First-principles data

Formula & Case & Theory & Remark & Result \\
\hline
cleavage of chlorine from surface-bound Si₂Cl₆, with SiCl₂SiCl₃ and Cl both staying adsorbed, on Mo₅Si₃(110) terminated by silicon & - & RPBE//rev-vdW-DF2 & the reactant is unbound in this method, so this means little & transition-state energy relative to the adsorbed reactant 0.75 eV \\
amorphous Ta₂O₅ with a surface OH density of 4.7 nm⁻² & Zr atom (in C9H24N3Zr; bonded to 3 N, and to 2 O of the surface) of the adsorbed product of the step O-H* + Zr(NEtMe)4 → O-Zr(NEtMe)3* + HNEtMe, coverage 0.79 per nm² & r²SCAN ΔSCF on r²SCAN+rVV10 geometries & not checked against measurements; one small patch, and a learned potential made the glass; the surface is metastable, as it has a lower form; the product may have lower forms; less sure for a transition metal in a compound & core-level Zr 3d5/2 binding-energy shift (relative to Zr bonded to 4 N in gaseous Zr(NEtMe)4) 0.16 eV; initial-state part of the Zr 3d5/2 shift (relative to Zr bonded to 4 N in gaseous Zr(NEtMe)4) 0.93 eV; final-state (screening) part of the Zr 3d5/2 shift (relative to Zr bonded to 4 N in gaseous Zr(NEtMe)4) -0.77 eV \\